DFT results

A neutral Zn-on-Pt antisite in Pt2PdZn4 (space group I4/mmm) (28-atom cell, from the pure elements) was studied in rev-vdW-DF2 (remark: doubtful: it includes the strain energy of another functional's geometry), where its energy of formation equals 1.3 eV.
A neutral S interstitial in HfZrS4 (space group C2/c) (36-atom cell, from the pure elements) was studied in r2SCAN+D3(BJ)-ATM (remark: doubtful: it includes the strain energy of another functional's geometry), where its energy of formation equals 1.3 eV.